crystal	symmetry	system	theory	remark	log10 of the equilibrium defect site fraction (per lattice site) at 400 °C, on-stoichiometry	log10 c_eq (per lattice site) at 400 °C, Si-rich by 0.2 at.%	log10 c_eq (per lattice site) at 400 °C, W-rich by 0.2 at.%
tetragonal W₅Si₃	#140	W self-interstitial, lowest-energy non-dumbbell interstitial found, in an open site	RPBE + dilute-defect thermodynamics with r2SCAN vibrations	not checked against measurements	-38.1	-39.4	-37.6